Computed values

crystal & case & theory & remark & result \\
\hline
the reaction CH3OH* → CH3O* + H* on Mo(110) precovered with 1.8 CH2CHCHCH2 per nm² & 1.12 nm² cell & harmonic transition-state theory on r2SCAN+rVV10//rev-vdW-DF2 & the same calculation in rev-vdW-DF2 missed its lab check on clean surfaces' barriers; the layer has a lower arrangement that the search missed & log10 of the forward rate constant in s⁻¹ (200 °C) 13.0; log10 of the forward rate constant in s⁻¹ (300 °C) 13.1; log10 of the forward rate constant in s⁻¹ (400 °C) 13.1; log10 of the backward rate constant in s⁻¹ (300 °C, per site at unit coverages) -3.1 \\
CO dissociation to C* + O* on Si-terminated NiSi$_2$(111) at 15.6 nm⁻² Si precoverage & surface cell area 1.15 nm² & harmonic transition-state theory on rev-vdW-DF2 & this method missed its lab check on clean surfaces' barriers; the surface itself rearranges; an adsorbed state may be short-lived; the barrier may be too high, as the path starts above the reactants' lowest state & log10 of the backward rate constant in s⁻¹ (300 °C, per site at unit coverages) 2.7 \\
Zn$_2$SnO$_4$ (P$_{4122}$) with H replacing 3.12% of the O atoms, i.e. 1.5×10²¹ H atoms per cm³ & neutral periodic dopants (3 Zn, 1 Sn neighbours), undoped r2SCAN lattice, 1 site symmetry, no spin-orbit & HSE06 on r2SCAN geometries & not checked against measurements & number of free electrons per dopant 1; calculated band gap of the undoped host 3.226 eV \\
amorphous In-Ga-Zn oxide (In:Ga:Zn = 1:3:6) & In atom (bonded to 5 O; 2.75 Å from the defect) at an O vacancy with one H 2.4 Å away (charge -1; as H on metal; the missing O was bonded to 2 In, 1 Ga and 1 Zn; the metals nearest to the vacant site are In at 1.7 Å, Ga at 1.9 Å, Zn at 2.3 Å, In at 2.6 Å and Zn at 3.4 Å) & HSE06 on r2SCAN geometries & such values missed their lab check, which had only other elements; a learned potential made the glass; it may ionize in a larger cell; metals trap two of the electrons, and in HSE06 such forms are almost never as stable as charge +1 & quadrupole coupling C_Q of ¹¹⁵In 216 MHz \\